Calculated properties

Si2CN4 (Aea2), Re on C's site
functional: DFT (r2SCAN)
remark: the spin is unsure
unpaired electron count at charge +3: 0.0
unpaired electron count at charge +2: 1
unpaired electron count at charge +1: 0.0
unpaired electron count at charge 0: 1
unpaired electron count at charge -1: 0.0
unpaired electron count at charge -2: 1

zirconium disilicide (Cmcm, no. 63), Si-site Cd, the lowest of the inequivalent sites, rich limits set by the pure elements or spontaneous vacancies, ignoring other compounds
functional: optB86b-vdW on r2SCAN geometries
remark: not checked against measurements
solution energy of Cd under Zr-rich conditions, relative to bulk Cd: -0.23 eV
solution energy of Cd under Si-rich conditions, relative to bulk Cd: 0.77 eV

clean (111) surface of platinum, N atom (in H3NSi3; bonded to 3 Si, and to Pt of the surface) of reacted trisilylamine (split into H3NSi3 (on Pt) and 6 × H (on Pt)), coverage 0.94 per nm²
functional: r2SCAN+rVV10
remark: other products may be lower
N–Si bond length: 1.80 angstrom
adsorbate–substrate bond distance d(N–Pt): 2.37 angstrom
vertical position with respect to the top non-H surface atom prior to adsorption: 2.2 angstrom

4-atom Ir cluster on TiN(111) capped by 1 ML NH occupying the N sites of the following layer, lowest form found, unreacted with the surface
functional: r2SCAN+rVV10
remark: this method missed its lab check; a much lower form counts as reacted only by a slightly stretched bond; rests on an intact structure that is metastable against reacting with the surface; an idealized termination
energy cost of splitting off one atom as an isolated adatom: 2.00 eV

the reaction Zn(C2H5)2* + WCl6* → Zn(C2H5)2Cl* + WCl5* on W(110)
functional: harmonic transition-state theory on RPBE//rev-vdW-DF2
remark: only an estimate, as no saddle converged
log10 of the forward rate coefficient in s⁻¹ per surface site at 200 °C, for unit coverages of the reactants: 3.5
log10 of the forward rate coefficient in s⁻¹ per surface site at 300 °C, for unit coverages of the reactants: 5.0
log10 of the forward rate coefficient in s⁻¹ per surface site at 400 °C, for unit coverages of the reactants: 6.1

amorphous In-Zn-O with In:Zn = 1:3, In atom (bonded to 6 O; 3.49 Å from the defect) at interstitial H (charge +1; as a hydroxyl; nearest metals Zn at 2.2 Å, Zn at 2.5 Å, In at 2.7 Å, In at 2.8 Å and Zn at 2.8 Å)
functional: DFT (r2SCAN)
remark: not checked against measurements; a learned potential made the glass; without the cell's charged background, about 0.2 eV higher per unit of positive charge; with the core hole its sign may differ
In 1s binding energy shift in the initial-state approximation, relative to the In mean in the pristine film: 0.13 eV
initial-state In 1s core-level binding energy shift relative to the same atom in the defect-free structure: 0.03 eV

K/Nb co-doped perovskite BaTiO₃ (4 K_Ba + 4 Nb_Ti per 8 f.u.), one quasi-random cell, stress-free, space group Cc, pseudocubic axes a ≤ b ≤ c
functional: DFT (LDA)
remark: not checked against measurements; includes local shifts around the defects
average a-axis polar displacement of titanium atoms: 0.030 angstrom
average polar shift of Ti in the b direction: 0.079 angstrom
mean polar off-centring of titanium along the c axis: 0.079 angstrom

fluorinated monoclinic HfO2(001), with 7.6 bridging F per nm², C atom (bonded to 2 H and C) of intact adsorbed C2H4, coverage 0.95 per nm²
functional: r2SCAN on r2SCAN+rVV10 geometries
remark: one of several forms of this termination; the surface is metastable, as it has a lower form
ground-state q_Bader(C): -0.27 e
Bader charge of C with the core hole (hole charge included): -1.24 e
adsorbate's uptake of Bader electrons in response to core ionisation (overstates the charge transfer): 0.16

TiF₄/c-TaN(100), clean surface, distorted, coverage 0.65 per nm², intact
functional: r2SCAN+rVV10
remark: the thin slab distorts; the surface is metastable, as it has a lower form
Q_Bader(adsorbate), net: -1.19 e
ΔWF on adsorption: 0.10 eV
absolute Hirshfeld spin moment of the adsorbate: 1.17 μB

Ta2AlC (P63/mmc), interstitial Ir
functional: DFT (r2SCAN)
remark: not checked against measurements
solution energy of Ir relative to bulk Ir: 0.42 eV

SiH₃(ads) on (Co,Si)-terminated CoSi(100) with PF₃(ads) already present at 4.3 nm⁻², 1.17 nm² cell
functional: optB88-vdW//rev-vdW-DF2
remark: the same calculation in rev-vdW-DF2 missed its lab check on clean surfaces
formation energy ΔEf with respect to gaseous SiH₄ and H₂: -0.75 eV
adsorption energy penalty vs. the clean surface (positive = weaker binding): 0.27 eV

the gas-phase ligand exchange VOCl3 + SiH2I2 → VOCl2I + SiH2ClI
functional: r2SCAN-D4//ωB97X-D3(BJ)
remark: not checked against measurements
ΔHr(T = 298 K): -12.3 kJ mol⁻¹

titanium disilicide (Cmcm, no. 63), Li diffusion via vacancies, on Si's site, paired with a vacancy of Si, axes a < c < b
functional: RPBE on r2SCAN geometries
remark: not checked against measurements; activation energies built on it missed their lab check
Em along [100]: 0.69 eV
in-plane (010) migration barrier, upper bound: 0.71 eV
upper bound on the migration barrier for three-dimensional diffusion: 1.76 eV
highest transition-state energy among the impurity hops, referenced to the ground-state impurity–vacancy complex: 0.28 eV

reaction Ni(dmap)2* → Ni(dmap)* + dmap* on Al/Ni-terminated NiAl(110) precovered with 1.8 CH3CH(CH2)CH3 per nm², 1.64 nm² cell, dmap: 1-dimethylamino-2-propoxide
functional: harmonic transition-state theory on optB88-vdW//rev-vdW-DF2
remark: the same calculation in rev-vdW-DF2 missed its lab check on clean surfaces' barriers; the path may rise further; any barrier to entering the layer is left out; only an estimate, as no saddle converged; may be too fast, as any rise to the separated fragments isn't counted; DFT didn't follow the whole path
decadic logarithm of the reactive sticking coefficient at 300 °C in the absence of blocking by the layer: 0.0

amorphous In-Ga-Zn oxide (In:Ga:Zn = 1:4:1), O atom (bonded to 1 In and 2 Ga; 2.63 Å from the defect) at interstitial H (charge -1; as H on metal; nearest metals Ga at 1.7 Å, Zn at 1.8 Å, Ga at 2.8 Å, Ga at 3.0 Å and Ga at 3.1 Å)
functional: HSE06 on r2SCAN geometries
remark: such values missed their lab check; a learned potential made the glass; usually not the lowest form at this charge
¹⁷O NMR quadrupolar coupling parameter C_Q: 6.27 MHz

adsorbed CH₃CHCHC → adsorbed CH₂CHCHC + adsorbed H on θ-CuAl₂(101) with Al/Cu termination
functional: r2SCAN+rVV10//rev-vdW-DF2
remark: the same calculation in rev-vdW-DF2 missed its lab check
forward barrier Ea,fwd, referenced to the adsorbed reactant: 1.25 eV

gaseous Sn(NHMe)(NEtMe), name: (ethylmethylamido)(methylamido)tin
functional: binary-encounter-Bethe (BEB) theory on G0W0 levels//ωB97X-D3(BJ)
remark: not checked against measurements
Maxwellian electron-impact ionization rate coefficient at Te = 2 eV: 1.1e-15 m³/s
Maxwellian electron-impact ionization rate coefficient at Te = 3 eV: 6.8e-15 m³/s
Maxwellian electron-impact ionization rate coefficient at Te = 5 eV: 3.7e-14 m³/s
Maxwellian electron-impact ionization rate coefficient at Te = 10 eV: 1.7e-13 m³/s

gas-phase dissociative ionization e⁻ + BH2(NMe2) → BH2 + NMe2⁺ (rearranged) + 2 e⁻
functional: ωB97M-V//ωB97X-D3(BJ)
remark: not checked against measurements
reaction threshold energy from thermochemistry at 0 K: 11.45 eV

gas-phase formation of HfF₂I₂ and HF from HfF₃I and HI by protonolysis
functional: ωB97X-D3(BJ)
ΔS of reaction at 1 bar and 298 K: -4.4 J/(mol K)
ΣZPE(products) − ΣZPE(reactants): 6.8 kJ mol⁻¹

(111) face of bare aluminum, ordered monolayer of the phosphonic acid C8H19O3P (R-PO(OH)2 → RPO3* + H2, R = octyl)
functional: r2SCAN+rVV10 on rev-vdW-DF2 geometries
remark: this kind of calculation missed its lab check; at one density or more, the molecules pull a cation off the surface, and may etch it
grafting density σ with minimum energy per molecule (σ = 3.63, 4.15 or 4.84): 4.84 molecules/nm²

reaction NiCp(NO)* → Ni(Cp)* + NO* on Ni-terminated δ-Ni2Si(100) (axes b < a < c) precovered with 13.4 Si per nm², 1.05 nm² cell
functional: RPBE//rev-vdW-DF2
TS energy vs. gas-phase reactant: -0.64 eV

clean anatase TiO₂(101), C atom (in C2H6N; bonded to 3 H and N; one of 4 alike) of the adsorbed product of the step Hf(NMe2)3* → Hf(NMe2)2* + NMe2* (earlier: Hf(NMe2)4 dissociates at its bond to NMe2), coverage 0.86 per nm²
functional: PBEsol ΔSCF on r2SCAN+rVV10 geometries
remark: its lab check passed, but had no case like this; the product may have lower forms
C 1s BE (vs. E_vac of the adsorbate-free surface, one-point calibration to experiment): 290.53 eV

corundum (alumina), complex of Al-site Zn and Al-site Hf, charge +1, spin 1/2, about C1 symmetry, nucleus: O with 2 Al at 1.86 to 1.88 Å, 1 Hf at 2.09 Å and 1 Zn at 2.12 Å, 3.99 Å from the atom with the most spin
functional: hybrid DFT (HSE06)
remark: HSE06, which gave the structure, may spread the hole too far
isotropic hyperfine parameter a for ¹⁷O: -18.9 MHz
anisotropic ¹⁷O hyperfine coupling constant b (A∥ = a + 2b): -18.1 MHz
¹⁷O quadrupole coupling constant: 2.93 MHz
EFG asymmetry parameter η: 0.71
Voronoi spin population of the atom: 0.106 electrons
PAW-sphere s spin population of the atom: 0.003 electrons

amorphous In-Zn-O with In:Zn = 1:2, O atom (bonded to 2 In and 2 Zn; 2.58 Å from the defect) at interstitial H (charge -1; as H on metal; nearest metals Zn at 1.7 Å, Zn at 2.0 Å, In at 2.0 Å, In at 2.8 Å and Zn at 3.3 Å)
functional: HSE06 on r2SCAN geometries
remark: such values missed their lab check; a learned potential made the glass; it may ionize in a larger cell; usually not the lowest form at this charge
¹⁷O NMR quadrupolar coupling parameter C_Q: -1.70 MHz

clean (0001) surface of ruthenium, surface Ru atom (bonded to H and 9 Ru, and to Ru of the adsorbate; level with the adsorbate-free surface's top heavy atom) beside reacted Ru(EtCp)2 (rearranged), coverage 0.99 per nm²
functional: r2SCAN ΔSCF on r2SCAN+rVV10 geometries
remark: its lab check passed, but had no case like this; other products may be lower
Ru 3d5/2 core-level binding energy (CLBE, Fermi-level reference, aligned to one measured peak): 279.71 eV
Ru 3d5/2 chemical shift referenced to the substrate's own Ru 3d5/2 line: -0.28 eV
initial-state contribution to the Ru 3d5/2 core-level shift relative to the substrate peak: -0.24 eV
final-state relaxation term in BE(Ru 3d5/2) − BE(substrate Ru 3d5/2): -0.04 eV

isolated slab with 6 metal-atom layers built from bulk P21/c ZrO₂ in the (001) orientation, 2×1 cell, bare, doped with 1 Ti for Zr per 54 Å² cell, dopants in the outermost cation layer
functional: PBEsol on r2SCAN+rVV10 geometries
remark: the same calculation in r2SCAN+rVV10 missed its lab check
Ti seg. energy vs. mid-film position (favorable when negative): -0.839 eV per Ti

HZO (P1̄, no. 2), Zr-site Cd, an ordered alloy
functional: r2SCAN with HSE06 band edges + a polaron self-interaction correction
remark: the host's gap may be too narrow; the carriers probably lie mostly on the host's atoms
trap level Et − Ev (2−/−): 1.25 eV
trap depth Ec − Et (2−/−): 4.12 eV

molybdenum (Im3̄m, no. 229), Cl_Mo + N_i defect complex, 108-site supercell, 2.78 Å apart, sharing no host neighbours, N beside 5 Mo
functional: DFT (r2SCAN)
minimum N-Mo distance: 1.93 angstrom

hexagonal gallium nitride, As in an interstitial position, charge +3, no free-carrier scattering, averaged over directions
functional: r2SCAN + T-matrix and Boltzmann transport
remark: this method missed its lab check on dopants that give free carriers; the defect's scattering is probably a little low
number density of defects degrading the 300 K lattice thermal conductivity by 10%: 2.2e+18 per cm³
number density of defects degrading the 300 K lattice thermal conductivity by 50%: 2.8e+19 per cm³

Si0.5Ge0.5(100)-(2×1), with one F on each dimer atom, etch step F2(g) → F (on a further Ge) + F (on the site's neighbour Si and a further Ge), with the surface's Si-Ge parted (the first reaction of F2 near the Si-Si back bond of (*Si)2SiF2; once the site has reacted with 1 F2), near the site: one Si that starts bonded to Si at 2.33, Ge at 2.39, Ge at 2.39 and Ge at 2.40 Å, 1.22 nm² cell
functional: r2SCAN+rVV10
remark: this method missed its lab check on barriers; another bond may react more easily; one random arrangement of the alloy
E(TS) − E(adsorbed reactants): 0.07 eV
energy of the transition state with respect to the infinitely separated reactants: -0.16 eV
energy barrier for the reverse reaction: 4.83 eV
overall reaction barrier, taken as the greatest climb from any state to one after it: 0.07 eV

Ir(111), with a quarter layer of O in fcc hollows (2×2), Br atom (bonded to 3 Ir of the surface) of reacted TiBr4 (split into Br3Ti (on Ir and O) and Br (on Ir)), coverage 0.98 per nm²
functional: r2SCAN+rVV10
remark: other products may be lower
min. Br-Ir bond length (to surface): 2.61 angstrom
longest Br–Ir bond length to the surface: 2.64 angstrom
vertical position with respect to the top non-H surface atom prior to adsorption: 0.9 angstrom

indiffusion of atomic hydrogen at the silicon/titanium-terminated TiSi(210) surface, axes b < c < a, the most weakly bound atom of an adsorbed layer of 10.3 H atoms/nm² (10 per cell), with the others left on the surface, from its most stable site up to 2.15 Å deep to that 2.15 to 4.3 Å deep, no tunneling
functional: RPBE + harmonic transition-state theory on rescaled rev-vdW-DF2 geometries and vibrations
remark: not checked against measurements; the saddle leads to a state with another adatom moved
lg(k/s⁻¹) at 200 °C: 4.1
lg(k/s⁻¹) at 300 °C: 5.7
lg(k/s⁻¹) at 400 °C: 6.8